DFT results

1. Ca3 La1 Sb3 in R3c: r2SCAN+rVV10 computed bandgap energy 0.46 eV
2. Mn4 N1 Ti4 in Pmna: r2SCAN meta-GGA computed bandgap energy 0.00 eV
3. Ag4 Se1 in P21/c: r2SCAN+rVV10 computed bandgap energy 0.00 eV
4. Li1 Sc1 Sn1 in F-43m: HSE06 hybrid DFT computed bandgap energy 0.00 eV
5. N1 Ti1 Y1 in P-3: r2SCAN meta-GGA computed bandgap energy 0.00 eV
6. Fe2 S5 Sb1 Sc1 in P21/m: r2SCAN+rVV10 computed bandgap energy 0.53 eV
7. S1 Se1 Zn2 in Pca21: HSE06 hybrid DFT computed bandgap energy 2.94 eV
8. Se5 Te1 in C2: HSE06 hybrid DFT computed bandgap energy 1.37 eV
9. N15 O3 W10 in P3m1: HSE06 hybrid DFT computed bandgap energy 0.85 eV
10. Fe4Mo2O9 in P-1: r2SCAN+U computed bandgap energy 1.50 eV
11. Ge1 In1 N3 Zn1 in Pna21: r2SCAN meta-GGA computed bandgap energy 1.02 eV
12. Be1 Ca1 Mn1 P2 in P21/c: HSE06 hybrid DFT computed bandgap energy 1.42 eV
13. Ge1 Hg1 Mn1 O4 in Pnma: r2SCAN+U+rVV10 computed bandgap energy 0.07 eV
14. Al3 La1 Te6 in C2/c: r2SCAN+rVV10 computed bandgap energy 1.49 eV
15. O2 Pd1 in P-3m1: r2SCAN+U computed bandgap energy 1.26 eV
16. As1 Sc1 Se2 V1 in R-3m: r2SCAN+rVV10 computed bandgap energy 0.00 eV